Calculated properties

Al$_{2}$Ru (P$\bar{3}$m1) | DFT-PBEsol | crystallographic density D$_{x}$: 5.833 g/cc | avg. NN distance r$_{NN}$: 2.539 Å | lattice constant a: 2.859 Å | length of lattice vector c: 6.236 Å | average nearest-neighbor distance at the 12-coordinate Ru site: 2.699 Å [measured: Al2Ru (Fddd): density = 6.206 g/cm³ (X-ray)]
HfSi$_{3}$C$_{2}$Ge$_{2}$ (Cmm2) | DFT-PBE | cell volume per atom: 16 Å³/atom